DFT results

* Cs₂CrCl₆ [P6₃mc]: r2SCAN+U+rVV10 nearest neighbours (Cr–Cl) 2.30 Å, nearest neighbours (Cs–Cl) 3.55 Å
* BaHgPa₂O₇ [I4̄m2]: r²SCAN nearest neighbours (Pa–O) 2.10 Å, nearest neighbours (Hg–O) 2.30 Å, nearest neighbours (Ba–O) 2.88 Å
* SbP2O7 [P21/c]: r²SCAN nearest neighbours (P–O) 1.47 Å, nearest neighbours (Sb–O) 1.92 Å
* Ba₂AuAt [R3̄m]: r2SCAN+rVV10 nearest neighbours (Ba–Au) 3.25 Å, nearest neighbours (Ba–At) 3.77 Å
* KMnTiS₃ [P1̄]: r²SCAN nearest neighbours (Mn–S) 2.28 Å, nearest neighbours (Ti–S) 2.47 Å, nearest neighbours (K–S) 3.14 Å
* TiVCl6 [P-31m]: r2SCAN+U+rVV10 nearest neighbours (Ti–Cl) 2.37 Å, nearest neighbours (V–Cl) 2.44 Å
* Ba₄Zn₆F₁₉ [I23]: r²SCAN nearest neighbours (Zn–F) 2.04 Å, nearest neighbours (Ba–F) 2.72 Å
* Ca₃Au₂Al₉ [Immm]: r²SCAN nearest neighbours (Au–Al) 2.60 Å, nearest neighbours (Al–Al) 2.67 Å, nearest neighbours (Ca–Al) 3.14 Å
* ordered Ag₇Sn₀.₅Ge₀.₅ [Amm2]: r²SCAN nearest neighbours (Ag–Ag) 2.88 Å, nearest neighbours (Ag–Ge) 2.89 Å, nearest neighbours (Ag–Sn) 2.92 Å
* Ca₃Pt₂Ga₃ [Cmcm]: r²SCAN nearest neighbours (Pt–Ga) 2.53 Å, nearest neighbours (Ca–Ga) 3.03 Å, nearest neighbours (Ca–Pt) 3.04 Å
* Sr₃PtAg [Cmmm]: r²SCAN nearest neighbours (Sr–Pt) 2.96 Å, nearest neighbours (Sr–Ag) 3.28 Å
* Ca2MgScS4 [P2/m]: r²SCAN nearest neighbours (Mg–S) 2.63 Å, nearest neighbours (Sc–S) 2.65 Å, nearest neighbours (Ca–S) 2.79 Å